r2SCAN predicts that a neutral vacant arsenic site (Va<sub>As</sub>) (site 3 of 4) in Al1 As3 Ga2 (space group R3) (48-atom supercell, elemental reference states) has a defect formation energy of 3.88 eV. PBEsol gives neutral antisite titanium on the scandium sublattice (Ti<sub>Sc</sub>) (site 3 of 3) in N8 Sc5 Ti3 (space group R-3m) (32-atom supercell, elemental reference states) a defect formation energy of 0.55 eV. PET-OMat-S (machine-learned potential) predicts that neutral interstitial tin (Sn<sub>i</sub>) in Au2 Cu1 Sn4 (space group C2/m) (28-atom supercell, elemental reference states) has a defect formation energy of 0.98 eV. HSE06 gives a neutral N vacancy (site 1 of 2) in Sc5N4 (space group R-3m) (36-atom cell, N-rich) (remark: doubtful: it includes the strain energy of another functional's geometry) a defect formation energy of 4.69 eV. r2SCAN-L predicts that a neutral Ta vacancy (site 1 of 4) in Ta4MoSe10 (space group Cm) (45-atom cell, from the pure elements) (remark: doubtful: it includes the strain energy of another functional's geometry) has a defect formation energy of 4.06 eV. r2SCAN predicts that a neutral vacant yttrium site (Va<sub>Y</sub>) in Mg1 Pt2 Y1 (space group Fm-3m) (32-atom supercell, elemental reference states) has a defect formation energy of 3.60 eV. r2SCAN gives a neutral vacant zirconium site (Va<sub>Zr</sub>) in S3 Se1 Sn1 Zr1 (space group C2/m) (24-atom supercell, elemental reference states) a defect formation energy of 7.91 eV. LDA gives neutral interstitial manganese (Mn<sub>i</sub>) in Au14 Ge1 Mn1 (space group Amm2) (32-atom supercell, elemental reference states) (remark: doubtful: it includes the strain energy of another functional's geometry) a defect formation energy of 1.58 eV.